Crystal  Space group  Method  Result
MoCo  P4/mmm  r2SCAN  average volume per atom 13.2 Å³ per atom
ZrSSe  P21/m  PBE+D3(BJ)  ΔHf -1.50 eV/atom